CuCoS2 (space group P6_3/mmc)
functional: WC
atomic volume: 16 Å³ per atom

Mo2NbSnS8 (space group Amm2)
functional: HSE06+D3(BJ)
density of states within about 0.4 eV of the Fermi energy: 0.268 states/eV per atom

MgHf3N (space group Pm-3m)
functional: PBEsol
theoretical band gap: 0.0 eV

Ga7As4Sb3 (space group R3)
functional: HSE06
atomic volume: 25 Å³ per atom